Computed values

compound, space group, case, theory, remark, result
MnCr2Co3, C2/m, on the lattice of MnPt2Co3, r2SCAN meta-GGA, -, total magnetic moment per atom 2.59 μ_B/atom
defect chalcopyrite cobalt thiogallate, -, parallel spin alignment, LDA+U, -, highest spin magnetic moment among all atomic sites 2.380 μ_B
triclinic Ag2 Cs2 Se4 Zr1, No. 1, -, DFT (PBEsol), -, average electron effective mass 1.20 mₑ
cubic Cu2 Ga1 Mn1, No. 225, -, DFT (PBEsol), -, atomic volume 12.6 Å³ per atom
WMo, Fd-3m, -, PBEsol+DMFT, -, largest persistent d-electron local moment in the paramagnet 0.058 μ_B; maximum equal-time d-shell moment 1.728 μ_B; quasiparticle mass enhancement factor m*/mb 1.047
tetragonal Al4 Cr1, No. 87, "AFM, alternating (110) planes", HSE06 hybrid DFT, doubtful: it includes the strain energy of another functional's geometry, energy relative to the FM-initialized state -317.1 meV per Cr atom
rhombohedral Au1 Ba2 Ir1, No. 160, (0001) in-plane biaxial strain of -1.2%, SevenNet-l3i5 (machine-learned potential), -, atomic volume 37.6 Å³ per atom
tetragonal Ca2 Cd4 Ga1 Zn3, No. 115, -, MACE-MPA-0 (machine-learned potential), -, K0 41 GPa
monoclinic Co2 Ni3 Pt2, No. 12, "uniaxial [010] strain of +2.4%, laterally clamped", r2SCAN meta-GGA, -, total magnetic moment per atom 1.01 μ_B/atom
orthorhombic Ba1 Ge2 Ru2, No. 70, under 4.5 GPa pressure, BEEF-vdW, -, electronic density of states near the Fermi level (within about 0.2 eV) 0.282 states/eV per atom
trigonal Al3 Cu2, No. 164, "ε_[1-100] = +0.8%, uniaxial", r2SCAN meta-GGA, -, ⟨ε⊥⟩ -0.228 %
orthorhombic Ga4 S3 Se1, No. 65, -, DFT (PBEsol), -, formation energy per atom -0.47 eV per atom